We ran RPBE//rev-vdW-DF2 on iodine loss from adsorbed MoI2 (MoI2* → MoI* + I*) on the Mo/Si-terminated (110) slab of tetragonal MoSi2 (remark: the saddle has no imaginary mode on a rigid slab) and found that its intrinsic activation energy of the surface step, from the adsorbed reactant is 0.79 eV. We ran DFT (r2SCAN) on an O atom (bonded to 4 In; 3.99 Å from the defect) at interstitial H (charge +1; as a hydroxyl; nearest metals Zn at 2.4 Å, Ga at 2.5 Å, In at 2.6 Å, In at 2.8 Å and In at 2.9 Å) in amorphous oxide with a metal composition of In:Ga:Zn = 4:1:1 (remark: not checked against measurements; a learned potential made the glass; without the cell's charged background, about 0.2 eV higher per unit of positive charge; with the core hole its sign may differ) and found that its O 1s binding energy shift in the initial-state approximation, relative to the O mean in the pristine film is 0.18 eV and its O 1s binding energy shift in the initial-state approximation, relative to the same atom without the defect is 0.08 eV. When interstitial H near the interface of Si3N4 on Si(111) (0.1 Å into the amorphous Si3N4 from interface 2, bonded to 1 N at charge +1, bonded to 1 Si at charge -1) is calculated with DFT (r2SCAN) (remark: one site in one model; the same calculation in HSE06 missed its lab check), the disproportionation energy U_eff for 2 D^q → D^(q+1) + D^(q−1), q = 0 is 0.07 eV. When a free-standing 1.14 nm thick (001) film of TaP (space group I41md) (8 atomic layers, unlike faces with the top one Ta-terminated, with 9 N atoms/nm² adsorbed in an ordered layer on the top face) is calculated with PBEsol on rescaled r²SCAN geometries (remark: this method missed its lab check on elements' work functions), the WF (avg. of top and bottom faces) is 6.19 eV.